Calculated properties

| Formula | Method | Result |
|---|---|---|
| TiC/1.8-nm HfO2/0.4-nm SiO2 with 1 cap-plane Al, 1 oxygen-plane N and 4 contact-plane Hf atoms | PBE | work of separation per unit area 5.43 J m-2 |
| TiN/HfO2 (2.4 nm)/SiO2 (0.5 nm) stack with 1 Al and 2 Zr in the cap plane, 3 vacancies in the oxygen plane, 4 vacancies in the contact plane and 3 O in the second plane | PBE | work of separation per unit area 6.47 J m-2 |
| NiSi2–Si junction (type A, Ir layer first, doping density N = 3 × 10²⁰ cm⁻³) | PBE | work of separation per unit area 2.40 J m-2; Fermi level depth in the slab's bands 0.00 eV; log10 of ρc for the p-type contact -9.08 Ω cm² |